Computed values

When the reaction Mg-O + HF → Mg-F + H-O of one molecule with one Mg-O bond in amorphous CaMgSi2O6 (at one 1.91 Å bond picked for a low product, with the attacked Mg bonded to 5 O, and the leaving O to 1 Si, 1 Mg and 1 Ca at angles of 98° and 123° to the bond, in the product) is calculated with r2SCAN+rVV10 (remark: a learned potential made the glass; other bonds change too; the molecule falls apart with no barrier; the attacked bond doesn't fully break), the net Bader charge of the magnesium atom under attack is 1.70 e, the Bader effective charge of the departing O atom is -1.52 e, the Bader charge on the F atom of the molecule is -0.86 e and the Bader charge on the transferred H atom is 0.68 e.